HSE06 run on W2V2CN3 (Cmmm) finished: V/N = 9.4 A^3/atom
LDA run on ordered K0.5Na0.5Mg0.25Zn0.75P (Fmm2), +2% axial strain in the [100] direction finished: V/N = 20.3 A^3/atom
HSE06 run on CdHg3Se2STe (Cm) finished: V/N = 29.9 A^3/atom
HISS+SOC run on MoCo2 (Cmcm), under 5 GPa pressure finished: V/N = 11.7 A^3/atom